According to LDA, Cr-doped tetragonal (P42/nmc) HfO2 with Cr on 6.25% of cation sites and compensating vacancies on 1.56% of O sites (0 GPa, Hf30Cr2O63 quasirandom supercell, single configuration) (remark: the same calculation in r2SCAN+rVV10 missed its lab check; the tetragonal cell is distorted, and is tetragonal only on average; functionals disagree widely) has an average low-frequency dielectric constant at constant strain of 38.1, a lowest principal static dielectric constant at constant strain of 18.4, an intermediate principal static dielectric constant (strain-clamped) of 40.4 and a greatest principal value of the static relative permittivity tensor at zero strain change of 55.6.
At the PBEsol level, monoclinic (P21/c) ZrO2 (clamped to the polar phase's (011) plane at +3% biaxial strain, in its own lowest orientation) (remark: not checked against measurements) shows an average low-frequency dielectric constant at constant strain of 23.0, a static permittivity normal to the film (at fixed strain, with its long axis at about 45° to the film's normal, its twofold axis in the film's plane and the normal within its obtuse angle) of 23.4, a mean electronic dielectric constant of 5.54, a lowest principal static dielectric constant at constant strain of 19.3, an intermediate principal static dielectric constant (strain-clamped) of 24.8 and a greatest principal value of the static relative permittivity tensor at zero strain change of 25.0.
According to LDA, nitrogen-doped t-ZrO2 (P42/nmc), anion-site dopant fraction 3.12%, compensating oxygen-vacancy fraction 1.56% of O sites (epitaxially matched to polar-phase (111) at -2% in-plane biaxial strain, oriented to minimize its own energy, Zr32O61N2 cell) (remark: the same calculation in r2SCAN+rVV10 missed its lab check) has an average low-frequency dielectric constant at constant strain of 38.8, a static relative permittivity perpendicular to the film plane, strain held fixed, 4-fold axis inclined about 55° to the normal of 48.5, a lowest principal static dielectric constant at constant strain of 21.7, an intermediate principal static dielectric constant (strain-clamped) of 34.7 and a greatest principal value of the static relative permittivity tensor at zero strain change of 60.0.
At the r²SCAN+rVV10 level, monoclinic (P21/c) HfO2 with W on 6.25% of the cation sites and compensating vacancies on 3.12% of the cation sites (stress-free, one quasi-random Hf29W2O64 cell) shows an average low-frequency dielectric constant at constant strain of 18.1, a lowest principal static dielectric constant at constant strain of 15.5, an intermediate principal static dielectric constant (strain-clamped) of 19.0 and a greatest principal value of the static relative permittivity tensor at zero strain change of 19.8.
At the LDA level, Hf0.5Zr0.5O2 (T phase, P42/nmc symmetry) (polar-phase (101) in-plane lattice, ε_∥ = -2%, this phase in its lowest-energy epitaxial orientation, single quasirandom Hf16Zr16O64 supercell) (remark: the same calculation in r2SCAN+rVV10 missed its lab check) shows an average low-frequency dielectric constant at constant strain of 37.2, a static relative permittivity perpendicular to the film plane, strain held fixed, 4-fold axis inclined about 45° to the normal of 37.8, a lowest principal static dielectric constant at constant strain of 18.8, an intermediate principal static dielectric constant (strain-clamped) of 41.9 and a greatest principal value of the static relative permittivity tensor at zero strain change of 51.0.
According to LDA, Zn-doped tetragonal (P42/nmc) ZrO2 with Zn on 3.12% of cation sites and compensating vacancies on 1.56% of O sites (polar-phase (111) in-plane lattice, ε_∥ = +2%, this phase in its lowest-energy epitaxial orientation, single quasirandom Zr31ZnO63 supercell) (remark: the same calculation in r2SCAN+rVV10 missed its lab check; the tetragonal cell is distorted, and is tetragonal only on average) has an average low-frequency dielectric constant at constant strain of 39.4, a static relative permittivity perpendicular to the film plane, strain held fixed, 4-fold axis inclined about 55° to the normal of 31.1, a lowest principal static dielectric constant at constant strain of 21.1, an intermediate principal static dielectric constant (strain-clamped) of 39.9 and a greatest principal value of the static relative permittivity tensor at zero strain change of 57.4.
According to PBEsol, TiO2 in the rutile structure with Si occupying 1 of the Ti sites in 8 formula units (single-domain (001) film, 0% epitaxial strain, C2/m phase, parent rutile axes a ≤ b, T = 0 K, fixed strain) (remark: the same calculation in r2SCAN+rVV10 missed its lab check; undoped rutile TiO2 comes out much too soft) has a mean static dielectric constant ε_0 of 109, an out-of-plane static dielectric constant of 150, a static κ along the a axis of 88.7, a b-axis static dielectric constant of 88.7 and a total (ionic + electronic) dielectric constant in the c direction of 150.
According to r2SCAN, Gd–Ce co-doped polar o-phase HfO2 (Pca2_1) with Gd on 12.5% and Ce on 6.25% of cation sites, compensated by vacancies on 3.12% of O sites (0 GPa, Hf26Gd4Ce2O62 quasirandom supercell, single configuration) (remark: the polar phase is strongly distorted) has an average low-frequency dielectric constant at constant strain of 26.2, a clamped static relative permittivity along a (long axis) of 21.8, a constant-strain static dielectric constant, b-axis component of 27.4 and a static k value along the polar c axis at fixed strain of 29.4.
At the r²SCAN+rVV10 with PBEsol's Born charges and ε∞ level, the Ruddlesden-Popper phase Sr3Zr2O7 ((001) film at -2% biaxial strain, space group Cmc21, the ideal Ruddlesden-Popper cell's axes a ≤ b, single domain at 0 K and fixed strain) (remark: not checked against measurements) shows a mean static dielectric constant ε_0 of 26.7, an out-of-plane static dielectric constant of 19.1, a static κ along the a axis of 30.5, a b-axis static dielectric constant of 30.5 and a total (ionic + electronic) dielectric constant in the c direction of 19.1.
According to r²SCAN+rVV10, Ca-doped tetragonal (P42/nmc) Hf0.5Zr0.5O2 with Ca on 6.25% of cation sites and compensating vacancies on 3.12% of O sites (polar-phase (111) in-plane lattice, ε_∥ = +2%, this phase in its lowest-energy epitaxial orientation, single quasirandom Hf15Zr15Ca2O62 supercell) (remark: this method missed its lab check; the tetragonal cell is distorted, and is tetragonal only on average) has an average low-frequency dielectric constant at constant strain of 32.0, a static relative permittivity perpendicular to the film plane, strain held fixed, 4-fold axis inclined about 55° to the normal of 23.9, a lowest principal static dielectric constant at constant strain of 23.0, an intermediate principal static dielectric constant (strain-clamped) of 28.5 and a greatest principal value of the static relative permittivity tensor at zero strain change of 44.6.
According to r2SCAN, Sc-doped tetragonal (P42/nmc) Hf0.5Zr0.5O2 with Sc on 18.8% of cation sites and compensating vacancies on 4.69% of O sites (0 GPa, Hf13Zr13Sc6O61 quasirandom supercell, single configuration) (remark: the same calculation in r2SCAN+rVV10 missed its lab check; the tetragonal cell is distorted, and is tetragonal only on average; nearer to cubic than to tetragonal) has an average low-frequency dielectric constant at constant strain of 32.4, a lowest principal static dielectric constant at constant strain of 26.5, an intermediate principal static dielectric constant (strain-clamped) of 31.1 and a greatest principal value of the static relative permittivity tensor at zero strain change of 39.5.
At the PBEsol level, TiO2 anatase ((112)-oriented film under +3% biaxial strain, space group C2/c, axes of the ideal anatase cell with a ≤ b, single domain, 0 K, constant strain) (remark: the same calculation in r2SCAN+rVV10 missed its lab check) shows a mean static dielectric constant ε_0 of 61.8, an out-of-plane static dielectric constant of 54.0, a static κ along the a axis of 76.4, a b-axis static dielectric constant of 76.4 and a total (ionic + electronic) dielectric constant in the c direction of 32.5.
According to r²SCAN+rVV10 with PBEsol's Born charges and ε∞, the 8-formula-unit anatase TiO2 cell containing 1 Ba_Ti and 1 oxygen vacancy (V_O) (single-domain Cm phase, lowest-energy configuration sampled, clamped at its stress-free lattice, 0 K, parent anatase axes ordered a ≤ b) (remark: this method missed its lab check; the anatase cell is probably only metastable; the anatase cell is partly reconstructed; a very soft mode makes the permittivity uncertain along one axis; functionals disagree over twofold along one direction; functionals give different space groups; the cell is polar, so this may be a frozen ferroelectric's response) has a mean static dielectric constant ε_0 of 93.1, a static κ along the a axis of 225, a b-axis static dielectric constant of 32.4 and a total (ionic + electronic) dielectric constant in the c direction of 21.6.
According to r²SCAN+rVV10, La–Y co-doped polar o-phase HfO2 (Pca2_1) with La on 6.25% and Y on 6.25% of cation sites, compensated by vacancies on 3.12% of O sites (0 GPa, Hf28La2Y2O62 quasirandom supercell, single configuration) has an average low-frequency dielectric constant at constant strain of 23.1, a clamped static relative permittivity along a (long axis) of 19.8, a constant-strain static dielectric constant, b-axis component of 23.1 and a static k value along the polar c axis at fixed strain of 26.5.
According to r2SCAN, polar orthorhombic (Pca21) HfO2 with Ca on 6.25% of the cation sites and compensating vacancies on 3.12% of the O sites ((111) film at 0% biaxial strain, one quasi-random Hf30Ca2O62 cell) (remark: not checked against measurements) has an average low-frequency dielectric constant at constant strain of 21.3, a clamped out-of-plane dielectric constant of the film (static) of 21.8, a mean electronic dielectric constant of 4.58, a clamped static relative permittivity along a (long axis) of 19.2, a constant-strain static dielectric constant, b-axis component of 22.2 and a static k value along the polar c axis at fixed strain of 22.6.
According to r²SCAN+rVV10 with PBEsol's Born charges and ε∞, TiO2 in the rutile structure with Sn occupying 1 of the Ti sites in 8 formula units ((110) film clamped to the lattice of IrO2, space group P1, the ideal rutile cell's axes a ≤ b, single domain at 0 K and fixed strain) (remark: this method missed its lab check; the cell is polar, so this may be a frozen ferroelectric's response; undoped rutile TiO2 comes out much too soft) has a mean static dielectric constant ε_0 of 362, an out-of-plane static dielectric constant of 117, a static κ along the a axis of 459, a b-axis static dielectric constant of 473 and a total (ionic + electronic) dielectric constant in the c direction of 153.
According to PBEsol, Ca-doped m-Hf0.5Zr0.5O2 (P21/c), 3.12 cat% Ca, with 1.56% compensating O vacancies (polar-phase (111) in-plane lattice, ε_∥ = -1%, this phase in its lowest-energy epitaxial orientation, single quasirandom Zr16Hf15CaO63 supercell) (remark: not checked against measurements; the monoclinic phase is strongly distorted) has an average low-frequency dielectric constant at constant strain of 23.8, a low-frequency clamped dielectric constant normal to the film, long axis at about 55° and twofold axis at about 55° to the normal, normal within its acute angle of 22.2, a mean electronic dielectric constant of 5.06, a lowest principal static dielectric constant at constant strain of 17.0, an intermediate principal static dielectric constant (strain-clamped) of 22.9 and a greatest principal value of the static relative permittivity tensor at zero strain change of 31.6.
According to HSE06, tetragonal (P42/nmc) HfO2 with Al on 3.12% of the cation sites and V on 3.12% of the cation sites (stress-free, one quasi-random Hf30AlVO64 cell) (remark: the same calculation in r2SCAN+rVV10 missed its lab check; the tetragonal cell is distorted, and is tetragonal only on average) has an average low-frequency dielectric constant at constant strain of 40.3, a lowest principal static dielectric constant at constant strain of 19.8, an intermediate principal static dielectric constant (strain-clamped) of 47.7 and a greatest principal value of the static relative permittivity tensor at zero strain change of 53.4.
According to r²SCAN+rVV10, the tetragonal polymorph of HfO2 (P42/nmc) with 6.25% of its cation sites taken by Al and 6.25% by V (0 GPa, Hf28Al2V2O64 quasirandom supercell, single configuration) (remark: this method missed its lab check; the tetragonal cell is distorted, and is tetragonal only on average) has an average low-frequency dielectric constant at constant strain of 30.4, a lowest principal static dielectric constant at constant strain of 19.1, an intermediate principal static dielectric constant (strain-clamped) of 34.6 and a greatest principal value of the static relative permittivity tensor at zero strain change of 37.5.
According to r²SCAN+rVV10, tetragonal (P42/nmc) HfO2 with Al on 6.25% of the cation sites and Ta on 6.25% of the cation sites (stress-free, one quasi-random Hf28Al2Ta2O64 cell) (remark: this method missed its lab check; the tetragonal cell is distorted, and is tetragonal only on average) has an average low-frequency dielectric constant at constant strain of 24.7, a lowest principal static dielectric constant at constant strain of 16.1, an intermediate principal static dielectric constant (strain-clamped) of 26.8 and a greatest principal value of the static relative permittivity tensor at zero strain change of 31.0.
According to r²SCAN+rVV10 with PBEsol's Born charges and ε∞, the 8-formula-unit anatase TiO2 supercell with 5 Hf substituted for Ti (P2, one SQS relaxed to σ_ij = 0, ideal anatase frame with a ≤ b, single domain, 0 K, constant strain) (remark: this method missed its lab check) has a mean static dielectric constant ε_0 of 20.8, a static κ along the a axis of 22.9, a b-axis static dielectric constant of 22.9 and a total (ionic + electronic) dielectric constant in the c direction of 16.7.
At the PBEsol level, Ba-doped m-Hf0.5Zr0.5O2 (P21/c), 6.25 cat% Ba, with 3.12% compensating O vacancies (polar-phase (111) in-plane lattice, ε_∥ = -2%, this phase in its lowest-energy epitaxial orientation, single quasirandom Hf15Zr15Ba2O62 supercell) (remark: not checked against measurements) shows an average low-frequency dielectric constant at constant strain of 20.9, a low-frequency clamped dielectric constant normal to the film, long axis at about 55° and twofold axis at about 55° to the normal, normal within its acute angle of 20.9, a mean electronic dielectric constant of 5.10, a lowest principal static dielectric constant at constant strain of 16.4, an intermediate principal static dielectric constant (strain-clamped) of 21.7 and a greatest principal value of the static relative permittivity tensor at zero strain change of 24.7.
According to LDA, polar o-Hf0.5Zr0.5O2 co-doped on the cation sublattice with La (12.5%) and Nb (12.5%) (0 GPa, Hf12Zr12La4Nb4O64 quasirandom supercell, single configuration) (remark: linear only in small fields) has an average low-frequency dielectric constant at constant strain of 28.9, a clamped static relative permittivity along a (long axis) of 23.7, a constant-strain static dielectric constant, b-axis component of 29.9 and a static k value along the polar c axis at fixed strain of 33.0.
At the LDA level, a perovskite SrTiO3 supercell of 4 formula units with 1 Ti replaced by Ga and another 1 by Ta (lowest arrangement found, stress-free, space group P4/m, pseudocubic axes a ≤ b ≤ c, single domain at 0 K and fixed strain) (remark: the same calculation in r2SCAN+rVV10 missed its lab check; functionals disagree on whether it's polar; omits the quantum motion that keeps real SrTiO3 non-polar) shows a mean static dielectric constant ε_0 of 234, a static κ along the a axis of 70.9, a b-axis static dielectric constant of 70.9 and a total (ionic + electronic) dielectric constant in the c direction of 560.